First-principles data

Formula; System; Method; Remark; log10 of the ratio of the uptake rate on Cu(111) to that on ZrO2 at 150 °C; log10 of the ratio of the uptake rate on Cu(111) to that on ZrO2 at 250 °C; log10 of the ratio of the uptake rate on Cu(111) to that on ZrO2 at 350 °C
bare Cu(111) vs. hydroxylated monoclinic ZrO2(-111) (4.5 bridging OH nm⁻²); initial uptake of Hf(NO3)4 with no inhibitor, precursor at 10 Pa; transition-state theory on rev-vdW-DF2//r2SCAN+rVV10 (no better than guessing on published processes); "this method missed its lab check on sticking probabilities; first steps on ideal surfaces, not a film's selectivity; this approach missed its lab check on selectivity; uptake on Cu(111) may be too high; uptake on ZrO2 may be too high"; 0.0; 0.0; 0.0